Simulation summary

Calculations on tetragonal Zr<sub>3</sub>Fe<sub>2</sub> (space group P4/mmm, no. 123) with r²SCAN yield a mean Zr Bader volume of 17.1 Å³ and a mean Fe Bader volume of 18.4 Å³.
With r2SCAN+U, we obtain for tetragonal CrIrO<sub>4</sub> (space group I4<sub>1</sub>md, no. 109) a mean Cr Bader volume of 7.3 Å³, a mean Ir Bader volume of 11.4 Å³ and a mean O Bader volume of 10.6 Å³.
With r2SCAN+rVV10, we obtain for monoclinic BeCl<sub>2</sub>·4H<sub>2</sub>O (space group P2<sub>1</sub>/c, no. 14) a mean Be Bader volume of 1.4 Å³, a mean O Bader volume of 18.0 Å³, a mean H Bader volume of 1.9 Å³ and a mean Cl Bader volume of 34.9 Å³.
With r²SCAN, we obtain for Ba1 O7 V2 Zn1 (space group P2$_{1}$/c, no. 14) a mean Ba Bader volume of 23.9 Å³, a mean Zn Bader volume of 10.0 Å³, a mean V Bader volume of 7.5 Å³ and a mean O Bader volume of 15.3 Å³.
Calculations on monoclinic CsLi<sub>2</sub>Cu<sub>2</sub>Br<sub>6</sub> (space group C2/m, no. 12) with r2SCAN+U+rVV10 yield a mean Cs Bader volume of 35.7 Å³, a mean Li Bader volume of 3.9 Å³, a mean Cu Bader volume of 13.3 Å³ and a mean Br Bader volume of 35.4 Å³.
With r2SCAN+rVV10, we obtain for monoclinic Pb<sub>2</sub>ScInBr<sub>8</sub> (space group P2/m, no. 10) a mean Pb Bader volume of 26.0 Å³, a mean Sc Bader volume of 10.6 Å³, a mean In Bader volume of 29.7 Å³ and a mean Br Bader volume of 39.1 Å³.
Calculations on tetragonal ordered LiHf<sub>0.5</sub>Ti<sub>0.5</sub>PtIn (space group P-4m2, no. 115) with r²SCAN yield a mean Li Bader volume of 3.3 Å³, a mean Hf Bader volume of 15.2 Å³, a mean Ti Bader volume of 11.9 Å³, a mean Pt Bader volume of 28.3 Å³ and a mean In Bader volume of 20.5 Å³.
Calculations on tetragonal Ba<sub>5</sub>Au<sub>2</sub>Sn (space group I4/mcm, no. 140) with r²SCAN yield a mean Ba Bader volume of 34.3 Å³, a mean Au Bader volume of 40.6 Å³ and a mean Sn Bader volume of 61.7 Å³.
Calculations on orthorhombic LaMg<sub>4</sub>Cu<sub>2</sub> (space group Cmmm, no. 65) with r²SCAN yield a mean La Bader volume of 24.8 Å³, a mean Mg Bader volume of 14.1 Å³ and a mean Cu Bader volume of 35.0 Å³.
Calculations on cubic NaSrFeH<sub>6</sub> (space group F-43m, no. 216) with r²SCAN yield a mean Na Bader volume of 9.3 Å³, a mean Sr Bader volume of 18.1 Å³, a mean Fe Bader volume of 11.2 Å³ and a mean H Bader volume of 9.8 Å³.
Calculations on triclinic CuSe<sub>6</sub>F<sub>2</sub> (space group P-1, no. 2) with r2SCAN+rVV10 yield a mean Cu Bader volume of 13.9 Å³, a mean Se Bader volume of 25.9 Å³ and a mean F Bader volume of 14.6 Å³.
With r2SCAN+rVV10, we obtain for SnAs2 (space group Pbam) a mean Sn Bader volume of 23.4 Å³ and a mean As Bader volume of 28.9 Å³.
With r²SCAN, we obtain for ZrTiPd (space group Amm2) a mean Zr Bader volume of 17.3 Å³, a mean Ti Bader volume of 14.6 Å³ and a mean Pd Bader volume of 22.4 Å³.
With r²SCAN, we obtain for Cs2Mo3O9(SeO3) (space group P63) a mean Cs Bader volume of 36.1 Å³, a mean Mo Bader volume of 8.9 Å³, a mean Se Bader volume of 14.7 Å³ and a mean O Bader volume of 14.8 Å³.
With r²SCAN, we obtain for tetragonal SrAu<sub>8</sub>Al<sub>4</sub> (space group I4/mmm, no. 139) a mean Sr Bader volume of 16.4 Å³, a mean Au Bader volume of 23.5 Å³ and a mean Al Bader volume of 7.4 Å³.
Calculations on orthorhombic MnHfSb<sub>2</sub>O<sub>8</sub> (space group Cmmm, no. 65) with r2SCAN+U yield a mean Mn Bader volume of 9.6 Å³, a mean Hf Bader volume of 9.9 Å³, a mean Sb Bader volume of 9.3 Å³ and a mean O Bader volume of 13.3 Å³.